Within r2SCAN, the (310) surface plane of In2O3 (No. 46) is found to have a γ_surf of 1.16 J m⁻².
The (10-2) surface plane of CrMnSi2 (No. 4) was studied in r2SCAN, where its γ_surf equals 1.98 J m⁻².
Within r2SCAN, the (01-12) surface plane of Ga2Al4O9 (No. 165) is found to have a γ_surf of 1.79 J m⁻².
Within r2SCAN, the (010) surface of K3AuGe4 (Pmmn) is found to have a γ_surf of 0.30 J m⁻².